Simulation summary

ωB97M(2)//PBE0-D3(BJ) gives the gas-phase reaction [AlH3]2 → 2 AlH3 (remark: not checked against measurements) a ΔH_diss at 298 K of 142.3 kJ/mol.
ωB97M-V//PBE0-D3(BJ) predicts that the gas-phase reaction [GaMe2Cl]2 → 2 GaMe2Cl has a ΔH_diss at 298 K of 107.7 kJ/mol, a Gibbs energy change on reaction at 298 K and 1 bar of 54 kJ/mol, a Gibbs energy change on reaction at 500 K and 1 bar of 17 kJ/mol and a Gibbs energy change on reaction at 700 K and 1 bar of -19 kJ/mol.
CCSD(T)//PBE0-D3(BJ) predicts that the gas-phase reaction [WMe5]2 → 2 WMe5 (remark: not checked against measurements) has a ΔH_diss at 298 K of 63.3 kJ/mol.
r2SCAN-D4//PBE0-D3(BJ) predicts that the gas-phase reaction [MoI5]2 → 2 MoI5 (remark: not checked against measurements; a ground state's spin is unsure) has a ΔH_diss at 298 K of 38.6 kJ/mol.
CCSD(T)//PBE0-D3(BJ) predicts that the gas-phase reaction [B(vinyl)Cl2]2 → 2 B(vinyl)Cl2 (remark: not checked against measurements; the dimer is a loose pair) has a ΔH_diss at 298 K of 14.6 kJ/mol.
ωB97M(2)//PBE0-D3(BJ) predicts that the gas-phase reaction [Ag(iPr-amd)]2 → 2 Ag(iPr-amd) (iPr-amd: N,N'-diisopropylacetamidinato) (remark: not checked against measurements) has a ΔH_diss at 298 K of 320.5 kJ/mol.
r2SCAN-D4//PBE0-D3(BJ) predicts that the gas-phase reaction [Mg(NEt2)2]2 → 2 Mg(NEt2)2 (remark: not checked against measurements) has a ΔH_diss at 298 K of 224.6 kJ/mol.
ωB97M(2)//PBE0-D3(BJ) predicts that the gas-phase reaction [BEtCl2]2 → 2 BEtCl2 (remark: not checked against measurements; the dimer is a loose pair) has a ΔH_diss at 298 K of 14.6 kJ/mol.
ωB97M(2)//PBE0-D3(BJ) predicts that the gas-phase reaction [Ag(OMe)]2 → 2 Ag(OMe) (remark: not checked against measurements) has a ΔH_diss at 298 K of 182.6 kJ/mol.
CCSD(T)//PBE0-D3(BJ) gives the gas-phase reaction [BiCl3]2 → 2 BiCl3 (remark: not checked against measurements) a ΔH_diss at 298 K of 47.1 kJ/mol.
ωB97M-V//PBE0-D3(BJ) predicts that the gas-phase reaction [ZrH4]2 → 2 ZrH4 (remark: not checked against measurements) has a ΔH_diss at 298 K of 169.6 kJ/mol, a Gibbs energy change on reaction at 298 K and 1 bar of 130 kJ/mol, a Gibbs energy change on reaction at 500 K and 1 bar of 104 kJ/mol and a Gibbs energy change on reaction at 700 K and 1 bar of 77 kJ/mol.
ωB97M(2)//PBE0-D3(BJ) predicts that the gas-phase reaction [AlCl2(NMe2)]2 → 2 AlCl2(NMe2) (remark: not checked against measurements) has a ΔH_diss at 298 K of 276.0 kJ/mol.
PBE0-D3(BJ) predicts that the gas-phase reaction [La(tBu)3]2 → 2 La(tBu)3 (remark: not checked against measurements) has a ΔH_diss at 298 K of 164.3 kJ/mol and a ΔS of reaction at T = 298 K and p = 1 bar of 259 J/(mol K).
ωB97M-V//PBE0-D3(BJ) gives the gas-phase reaction [In(OiPr)]2 → 2 In(OiPr) (remark: not checked against measurements) a ΔH_diss at 298 K of 157.9 kJ/mol, a Gibbs energy change on reaction at 298 K and 1 bar of 98 kJ/mol, a Gibbs energy change on reaction at 500 K and 1 bar of 55 kJ/mol and a Gibbs energy change on reaction at 700 K and 1 bar of 14 kJ/mol.
ωB97M(2)//PBE0-D3(BJ) predicts that the gas-phase reaction [Sn(NH2)2]2 → 2 Sn(NH2)2 (remark: not checked against measurements) has a ΔH_diss at 298 K of 139.3 kJ/mol.
r2SCAN-D4//PBE0-D3(BJ) gives the gas-phase reaction [LuI3]2 → 2 LuI3 (remark: not checked against measurements) a ΔH_diss at 298 K of 201.1 kJ/mol.